Simulation summary

According to hybrid DFT (HSE06), missing oxygen atom in amorphous Ga-Zn oxide with an Ga-to-Zn atomic ratio of 1:2 (4-site average, 2 Ga + 2 Zn around O, EF = E_CBM, chemical potential from ½O₂) (remark: a learned potential made the glass; not checked against measurements) has a formation energy (charge +2) of 3.97 eV.
According to r2SCAN+rVV10//rev-vdW-DF2, surface-bound CH₂NCH on silicon-terminated tetragonal MoSi₂(112) (remark: the same calculation in rev-vdW-DF2 missed its lab check) has a formation energy (against CH4(g), NH3(g) and H2(g)) of 2.68 eV.
According to optB88-vdW//rev-vdW-DF2, CCHCHCHCHC adsorbed on Ru(10-11) (remark: the same calculation in rev-vdW-DF2 missed its lab check) has a formation energy (against CH4(g) and H2(g)) of 4.46 eV.
At the HISS level, N on O's site in amorphous In-Ga-Zn oxide (In:Ga:Zn = 2:1:3) (at an O site originally bonded to In at 2.05 Å, Zn at 2.16 Å, In at 2.28 Å, In at 2.29 Å, Fermi level at the conduction band minimum, against ½N2 and ½O2) (remark: a learned potential made the glass; not checked against measurements, and a related check on crystals missed; a single hole may be bound too weakly; one site in one model) shows a formation energy (charge 0) of 4.93 eV.
According to DD-PBE0, F on O's site in amorphous In-Ga-Zn oxide (In:Ga:Zn = 1:4:1) (at an O site originally bonded to Ga at 1.87 Å, Ga at 2.10 Å, In at 2.18 Å, Fermi level at the conduction band minimum, against ½F2 and ½O2) (remark: a learned potential made the glass; not checked against measurements; one site in one model) has a formation energy (charge +1) of -0.99 eV and a formation energy (charge -1) of -0.02 eV.
At the r2SCAN+rVV10//rev-vdW-DF2 level, the Co adatom on O-precovered, Si-terminated CoSi₂(111) (8.1 O/nm²) (supercell area of 1.12 nm²) (remark: the same calculation in rev-vdW-DF2 missed its lab check on clean surfaces; the surface itself rearranges; the layer rearranges into a lower form than its reference; the layer has a lower arrangement that the search missed; the search may have missed a lower arrangement of the layer; may include a further rebuilding of the surface) shows a formation energy (against Co(s)) of -0.58 eV and a change in adsorption energy from the clean surface (positive if weaker) of -0.30 eV.
At the r2SCAN+rVV10//rev-vdW-DF2 level, cyclo[C(C)CCHCHCH] adsorbed on Ni/Si-terminated NiSi(111) (remark: the same calculation in rev-vdW-DF2 missed its lab check; the surface itself rearranges) shows a formation energy (against CH4(g) and H2(g)) of 7.81 eV.
At the DD-PBE0 level, N occupying the oxygen site in amorphous 2:3:1 In-Ga-Zn oxide (relative to half a molecule each of N₂ and O₂, electron chemical potential at the CBM, O site with original nearest neighbours Ga at 1.83, 1.87 Å and In at 2.16 Å) (remark: a learned potential made the glass; not checked against measurements, and a related check on crystals missed; one site in one model) shows a formation energy (charge +1) of 6.43 eV and a formation energy (charge -1) of 3.27 eV.
According to optB88-vdW//rev-vdW-DF2, Mo(HI)N adsorbed on Mo/N-terminated β-Mo2N(001) (remark: the same calculation in rev-vdW-DF2 missed its lab check) has a formation energy (against Mo(s), HI(g), NH3(g) and H2(g)) of 0.16 eV.
At the optB88-vdW//rev-vdW-DF2 level, Co(tmeda)(CH3)Cl adsorbed on Al/Co-terminated CoAl(110) (tmeda: tetramethylethylenediamine) (remark: the same calculation in rev-vdW-DF2 missed its lab check; some starts fell apart, so it may be short-lived) shows a formation energy (against Co(s), CH4(g), NH3(g), HCl(g) and H2(g)) of 4.52 eV.
At the r2SCAN+rVV10//rev-vdW-DF2 level, adsorbed CH₃CH₂CH₂CH on Si-terminated NbSi₂(101̄2) (remark: the same calculation in rev-vdW-DF2 missed its lab check) shows a formation energy (against CH4(g) and H2(g)) of 2.46 eV.
According to RPBE//rev-vdW-DF2, adsorbed SiN on Al-terminated RuAl(100) (remark: the same calculation in rev-vdW-DF2 missed its lab check) has a formation energy (against NH3(g), SiH4(g) and H2(g)) of 0.60 eV.
According to DD-PBE0, an O₂ molecule at an interstitial site in amorphous InGaZnO with an In:Ga:Zn ratio of 3:1:2 (located by a void, where at net charge 0 it sits as triplet molecular O₂, one end forming a 2.59 Å In–O bond and the other O free of metal bonds, electron chemical potential at the CBM, referred to gaseous O₂) (remark: a learned potential made the glass; not checked against measurements, and a related check on crystals missed; without dispersion; one site in one model) has a formation energy (charge 0) of 1.20 eV, a formation energy (charge -1) of 0.42 eV and a formation energy (charge -2) of -0.04 eV.
At the DFT (r2SCAN) level, interstitial H near the interface of SiO2 on the polar faces of 4H-SiC (4.1 Å into the amorphous SiO2 from interface 2, the C face, (000-1), of 4H-SiC against SiO2, bonded to 1 O at charge +1, bonded to 1 Si at charge -1, Fermi level at the VBM of 4H-SiC, against H2 molecules) (remark: one site in one model; not checked against measurements) shows a formation energy (charge +1) of -0.26 eV, a formation energy (charge 0) of 2.27 eV and a formation energy (charge -1) of 3.99 eV.
At the HISS level, a peroxide-type STH defect (q = +2) in a-InGaZnO (In/Ga/Zn = 1/1/4) (location: within a few Å of O (VBM site), original bonds: Zn 1.87 Å, Zn 1.94 Å, Zn 1.96 Å, Fermi level: CBM, reference: defect-free film) (remark: a learned potential made the glass; not checked against measurements, and a related check on crystals missed; one site in one model) shows a formation energy (charge +2) of 3.39 eV.
According to optB88-vdW//rev-vdW-DF2, Ti(CH3CH(CH2)CH3)I3 adsorbed on Al-terminated γ-TiAl(110) (remark: the same calculation in rev-vdW-DF2 missed its lab check) has a formation energy (against Ti(s), CH4(g), HI(g) and H2(g)) of -3.42 eV.